DFT results

HSE06 gives NbWMo2 in P4/mmm a volume of 16.0 Å³ per atom.
GGA-PBEsol gives InGa2Zn in Pmmm a ΔEf of 0.05 eV atom⁻¹.
PET-OMat-S (machine-learned potential) gives Zr2WRh in P4/mmm an elastic constant C44 of 51.88 GPa, an isotropic Poisson ratio (VRH) of 0.350, a polycrystalline longitudinal elastic wave velocity vl of 4.711 km s⁻¹, a polycrystalline shear wave velocity of 2.262 km s⁻¹ and a ΘD (elastic) of 287.2 K.
GGA-PBEsol gives Ni5Al3 in Im-3m a ΔEf of -0.54 eV atom⁻¹.
RPA@r²SCAN predicts that IrRh3 in Pm-3m has a ΔEf of 0.01 eV atom⁻¹.
HSE06 predicts that delafossite AgInO2 (+2.4% uniaxial strain along [1-100]) has an average strain perpendicular to the loading direction of -0.569 %.
TPSS gives CsAsTe2 in R3m a directionally averaged hole effective mass (harmonic mean) of 0.819 m₀.
LDA+SOC predicts that CsAgBr2 in P4/nmm has a calculated bandgap of 1.50 eV.
HSE06 predicts that MgAuZn in Pm (on the lattice of MgRhZn) has an electronic DOS in a window of about ±0.2 eV centered on the Fermi energy of 0.209 states/eV per atom.
r²SCAN predicts that PdPtNi2GeSi in P4mm has a minimum optical phonon frequency ω_min at the Γ point (imaginary modes negative) of 92.39 cm-1.
M06-SX gives Cs2H2FCl3 in Fmm2 (-1.2% uniaxial strain along [100]) a calculated minimum direct band gap of 6.196 eV.
r²SCAN gives Ga2AlB2P5 in Cm a volume of 16.6 Å³ per atom.